{"compound": "the Σ41 (540)[001] symmetric tilt grain boundary in CsCl-type RhAl", "method": "DFT-r2SCAN", "remark": "not checked against measurements", "work of cohesion of the perfect crystal across the grain-boundary planes [J m⁻²]": 4.22}